Computed values

- AlRhCo2 (space group Pmmm): GGA-PBEsol net moment 0.59 μB/atom
- PdAu (space group R$\bar{3}$m), +1.6% biaxial strain parallel to (0001): GGA-PBE density of states within about 0.2 eV of the Fermi level 0.666 states/eV per atom, mean Fermi velocity 4.815 10⁵ m/s, energy relative to the unstrained cell 5.596 meV/atom, mean in-plane stress, positive in tension 3.171 GPa
- BaPbTi2O6 (space group P4/mmm): GGA-PBEsol (remark: doubtful) hole mass (harmonic mean over directions) 1.422 m_e
- W$_2$MoN$_3$ (space group R32), ordering with R32 symmetry, 58% of pairs unlike: r²SCAN density of states within about 0.4 eV of the Fermi level 0.511 states/eV per atom
- HfSi$_3$C$_2$Ge$_2$ (space group P3m1): rVV10 calculated band gap 0.00 eV
- TaTi$_3$Si$_2$Ge$_2$ (space group Pmmm): rSCAN density of states within about 0.2 eV of the Fermi level 0.542 states/eV per atom
- ScCu$_2$InO$_4$ (space group P2/m): SevenNet-0 (machine-learned potential) lowest optical phonon at the zone centre (negative if imaginary) 35.06 cm⁻¹
- Cd2Mg6S5Se3 (space group P3m1), -1.5% biaxial strain in the (0001) plane: mBJ calculated smallest direct gap 2.579 eV